Simulation summary

Task: estimate the r²SCAN result for Li2TiO3 (C2/c).
Answer: electron effective mass m* 1.05 m₀